## MnSn (P213)
AM05 results
DOS near E_F (about ±0.2 eV): 0.927 states/eV per atom
spin polarization ratio near the Fermi energy: -51.93 %
largest on-site spin moment: 3.166 μ_B

## Pd5Al (P4/mmm)
LAK results
DOS near E_F (about ±0.2 eV): 1.096 states/eV per atom

## Y2SbTe (P4/mmm, no. 123), on the lattice of In2SbTe
r2SCAN meta-GGA results
DOS near E_F (about ±0.2 eV): 0.364 states/eV per atom
avg. Fermi velocity v_F: 7.463 10⁵ m/s
unscreened plasma energy averaged over polarisation directions: 4.448 eV
in-plane Drude plasma frequency: 4.405 eV
Drude ħω_p (c-axis component): 4.532 eV
orientation-averaged ρλ product: 19.68 10⁻¹⁶ Ω m²

## Sc3BC3 (P4/mmm, no. 123)
BLYP results
DOS near E_F (about ±0.2 eV): 0.284 states/eV per atom

## lanthanum platinum antimonide LaPtSb (P63mc, no. 186)
DFT (PBEsol) results
DOS near E_F (about ±0.2 eV): 0.295 states/eV per atom
G_H: 37.75 GPa
Young's modulus (Voigt–Reuss–Hill average): 100.0 GPa
elastic stiffness constant C11: 181.6 GPa
elastic stiffness constant C12: 116.4 GPa
elastic stiffness constant C13: 62.62 GPa

## Pt2Si (I4/mmm)
rev-vdW-DF2 results
DOS near E_F (about ±0.2 eV): 0.256 states/eV per atom
avg. Fermi velocity v_F: 10.29 10⁵ m/s

## intermetallic Ca2PtAu (Amm2, no. 38)
rSCAN results
DOS near E_F (about ±0.2 eV): 0.344 states/eV per atom
avg. Fermi velocity v_F: 6.482 10⁵ m/s

## AlSb (P63/mmc), +1% biaxial strain in the (0001) plane
DFT (PBEsol) results
DOS near E_F (about ±0.2 eV): 0.376 states/eV per atom
avg. Fermi velocity v_F: 8.189 10⁵ m/s
avg. in-plane stress (+ = tension): 0.843 GPa